Calculated properties

Compound	System	Method	Remark	Result
H-adsorbed Ge(100) (θ = 9.4 H/nm², clean starting surface: p(2×2), buckled dimers)	removal of one surface atom as GeH4(g), 1.28 nm² supercell	r2SCAN+rVV10	not checked against measurements; a rebuilt layer, which a real surface needn't reach; an upper bound	removal energy (at the easiest site found, with any ligands taken from the surface) 3.60 eV
second transition state in the aqueous cleavage of the Si-Cl bond of SiH(SiH3)2-Cl (a cluster model of silicon after a halogen's etch) by water	3 further explicit waters, in pure water, associative path; at this point: Si-Cl breaks and H transfer	ωB97M-V/SMD//B3LYP-D4	-	Si-Cl Wiberg bond order (bond to the leaving group) 0.26; intrinsic atomic orbital charge on the central Si 0.56 e; intrinsic atomic orbital charge on the leaving Cl -0.68 e